DFT results

a-In-Ga-O (cation ratio In:Ga = 1:5), O atom (bonded to 1 In and 2 Ga; 3.12 Å from the defect) at an O vacancy (charge 0; the missing O was bonded to 1 In and 2 Ga; nearest metals In at 1.5 Å, Ga at 1.8 Å, Ga at 2.5 Å, Ga at 3.4 Å and Ga at 3.7 Å) / HSE06 on r2SCAN geometries (remark: such values missed their lab check; a learned potential made the glass) / ¹⁷O quadrupole coupling constant (C_Q): 4.05 MHz
cubic carbon (C) (Fd-3m), carbon interstitial (C_i), charge +1, spin 1/2, about D2 symmetry, nucleus: C with 4 C at 1.52 to 1.54 Å, 4.64 Å from the atom with the most spin, mean of 4 alike / r2SCAN on HSE06 geometries (remark: in a test radical the isotropic part was over 25% off the all-electron value) / carbon-13 contact hyperfine coupling: 3.69 MHz / ¹³C anisotropic hyperfine parameter b (A∥ = a + 2b): 0.49 MHz
Mo(111) with adsorbed SiI2 / r2SCAN+rVV10//rev-vdW-DF2 (remark: the same calculation in rev-vdW-DF2 missed its lab check on binding energies) / harmonic free energy of adsorption at 10 Pa and 200 °C: -3.21 eV / harmonic free energy of adsorption at 10 Pa and 300 °C: -2.94 eV / harmonic free energy of adsorption at 10 Pa and 400 °C: -2.68 eV
hexagonal LaPd2Ga3 (P6/mmm), r2SCAN structure / r2SCAN + Boltzmann transport with a constant mean free path (remark: not checked against measurements) / Δρ⊥/ρ0 (orbital, averaged over three axes, Bλ = 100 T·nm): 3.5 % / Δρ⊥/ρ0 (orbital, averaged over three axes, Bλ = 1000 T·nm): 62 % / longitudinal orbital magnetoresistance Δρ/ρ at Bℓ = 100 T nm, averaged over three axes: 1.4 % / longitudinal orbital magnetoresistance Δρ/ρ at Bℓ = 1000 T nm, averaged over three axes: 19 %
gas-phase reaction CoCp(vtms)(CO) → CoCp(CO) + SiMe3(vinyl), vtms: vinyltrimethylsilane / PBE0-D3(BJ) / minimum Co-C distance to the leaving ligand in the reactant: 1.993 angstrom / upper end of the range of Co–C distances to the leaving ligand in the optimized reactant structure: 2.014 angstrom / overall Wiberg-Mayer bond order between the leaving ligand and the rest of the complex: 1.00 / Q_Bader(L), L = leaving ligand, reactant geometry: -0.19 e / electronic bond dissociation energy without fragment relaxation: 170 kJ/mol
amorphous silicon oxycarbide with 9% C and no H (modelled as Si42C10O64), one CO2 molecule / r2SCAN on r2SCAN+rVV10 geometries (remark: not checked against measurements; the glass is a bond-switching model; for the intact gas, which may also react with the glass) / median over 5 cells of the minimum solution energy (relative to the free gas, negative if bound): -0.23 eV
polar orthorhombic Hf0.5Zr0.5O2 with Ti substituting for 6.25% of the cations, (001) film at -3% biaxial strain, one quasi-random Hf15Zr15Ti2O64 cell, lowest unconstrained path found for polarization reversal in 32 formula units / HSE06 on r2SCAN+rVV10 geometries (remark: not checked against measurements; the path passes a structure below both polar states) / barrier height for polarization switching: 29.6 meV per formula unit
loss of H⁺ and 2 H2O from [La(OH)3(H2O)4] to form [La(OH)4(H2O)]⁻ in water / ωB97M-V/SMD//B3LYP-D4 with no outer waters and a literature proton hydration energy (remark: this method missed its lab check; the method's mean absolute error on like measurements is 4.1 log units) / pKa value at 25 °C: 9.1 / standard free energy of reaction (ΔG°_r, 25 °C): 52.1 kJ/mol
m-ZrO2 (P21/c) with Ce on 12.5% of cation sites, layered dopant ordering in contiguous cation planes normal to the polar-phase c axis, stress-free, Zr28Ce4O64 cell / r²SCAN / shortest cell edge in the pseudocubic setting: 5.209 angstrom / median of the three pseudocubic lattice parameters: 5.262 angstrom / longest pseudocubic lattice parameter: 5.389 angstrom
amorphous TiO2 surface bearing 4.1 OH groups per nm², reaction O-H* + HfCp(OMe)3 → O-Hf(OMe)3* + CpH (HfCp(OMe)3 = (cyclopentadienyl)trimethoxohafnium), 1.46 nm² cell, gas at 10 Pa / transition-state theory on rev-vdW-DF2//r2SCAN+rVV10 (remark: this method missed its lab check on sticking probabilities; a higher saddle may lie on the way; one patch of a glass that a learned potential made; with estimated vibrations) / log10 of the surface reaction rate constant relative to the adsorbed state, k in s⁻¹, T = 250 °C: 5.4
the reaction CCHCHCHCCHC* → CCHCHCHC* + CHC* on Ir(111) / harmonic transition-state theory on r2SCAN+rVV10//rev-vdW-DF2 (remark: the same calculation in rev-vdW-DF2 missed its lab check on barriers) / log₁₀ of the forward rate constant kf (s⁻¹) at 200 °C: -3.3 / log₁₀ of the forward rate constant kf (s⁻¹) at 300 °C: -0.1 / log₁₀ of the forward rate constant kf (s⁻¹) at 400 °C: 2.1 / log10 of the site-normalized backward rate constant in s⁻¹ at unit coverages, 300 °C: 0.3
amorphous WO3 with 4.1 × 10¹⁴ OH/cm² (model of W native oxide), MoF6 adsorbed, 1.46 nm² cell, gas at 10 Pa / transition-state theory on ωB97M-V//r2SCAN+rVV10 (remark: not checked against measurements; one patch of a glass that a learned potential made) / log10(θ) at adsorption-desorption equilibrium for the intact molecule, 250 °C, reactions ignored: -7.3